Computed values

According to r2SCAN-D4//ωB97X-D3(BJ), the gas-phase negative-ion formation process CO + e⁻ → O⁻ + C (remark: not checked against measurements) has a thermochemical threshold energy at 0 K of 9.43 eV.
According to PBE0-D3(BJ)//ωB97X-D3(BJ), the gas-phase dissociative ionization e⁻ + MoCp(CO)2(NO) → MoCp(CO)(NO) + CO⁺ + 2 e⁻ (remark: not checked against measurements) has a thermochemical threshold energy at 0 K of 16.32 eV.
At the ωB97M-V//ωB97X-D3(BJ) level, the gas-phase ion-pair formation e⁻ + NI → N⁺ + I⁻ + e⁻ (remark: not checked against measurements) shows a thermochemical threshold energy at 0 K of 13.15 eV.
According to PBE0-D3(BJ)//ωB97X-D3(BJ), the gas-phase dissociative ionization e⁻ + BMeEt → BEt + CH3⁺ + 2 e⁻ (remark: not checked against measurements) has a thermochemical threshold energy at 0 K of 13.50 eV.
At the r2SCAN-D4//ωB97X-D3(BJ) level, the reaction ZrHCl3(g) + e⁻ → ZrCl3(g) + H⁻(g) (remark: not checked against measurements) shows a thermochemical threshold energy at 0 K of 2.17 eV.
According to CCSD(T)//ωB97X-D3(BJ), the ionizing electron–Pt(CO)2(NH3) collision in the gas phase that yields the Pt(CO)2 cation, a neutral NH3 fragment and 2 free electrons (remark: not checked against measurements) has a thermochemical threshold energy at 0 K of 9.47 eV.
At the ωB97M-V//ωB97X-D3(BJ) level, the gas-phase dissociative ionization e⁻ + SeH(SH) → Se(SH) + H⁺ + 2 e⁻ (remark: not checked against measurements) shows a thermochemical threshold energy at 0 K of 16.29 eV.
According to r2SCAN-D4//ωB97X-D3(BJ), the gas-phase dissociative ionization e⁻ + C6F14 → n-C4F9⁺ + C2F5 + 2 e⁻ (parent molecule: perfluorohexane) has a thermochemical threshold energy at 0 K of 12.27 eV.
At the CCSD(T)//ωB97X-D3(BJ) level, the reaction ZnH2(g) + e⁻ → ZnH(g) + H⁻(g) (remark: not checked against measurements) shows a thermochemical threshold energy at 0 K of 2.66 eV.
At the B2GP-PLYP-D3(BJ)//ωB97X-D3(BJ) level, electron-impact ion-pair formation from gas-phase GaClI2 giving GaI2⁺ and Cl⁻ (remark: not checked against measurements) shows a thermochemical threshold energy at 0 K of 7.75 eV.
At the CCSD(T)//ωB97X-D3(BJ) level, the gas-phase dissociative electron attachment e⁻ + GeH3Et → GeH2Et⁻ + H (remark: not checked against measurements) shows a thermochemical threshold energy at 0 K of 2.14 eV.
At the ωB97M-V//ωB97X-D3(BJ) level, the gas-phase dissociative ionization e⁻ + WHCl → WH + Cl⁺ + 2 e⁻ (remark: not checked against measurements) shows a thermochemical threshold energy at 0 K of 17.43 eV.